Simulation summary

one-shot HSE06 on r²SCAN+rVV10 orbitals and geometries predicts that a freestanding (011)-oriented antipolar Pbca HfO2 thin film with a thickness of 5 cation layers (pristine surface, indexed using lattice parameters 10.0, 5.2 and 5.0 Å) (remark: not checked against measurements) has an energy of the crystal that it was cut from relative to the bulk monoclinic (P21/c) phase of 56.9 meV per cation.
PBEsol on r²SCAN+rVV10 geometries predicts that an isolated slab with 8 metal-atom layers built from bulk P42/nmc Hf0.5Zr0.5O2 in the (112) orientation (indices based on a 3.6 × 3.6 × 5.2 Å unit cell, layered Hf/Zr ordering, bare surfaces) (remark: not checked against measurements) has an energy of the crystal that it was cut from relative to the bulk monoclinic (P21/c) phase of 106.6 meV per cation.
r²SCAN+rVV10 gives a free-standing (111) film of 2 cation layers cut from cubic (Fm-3m) ZrO2 (bare, held to its symmetry) (remark: not checked against measurements) an energy of the crystal that it was cut from relative to the bulk monoclinic (P21/c) phase of 138.1 meV per cation.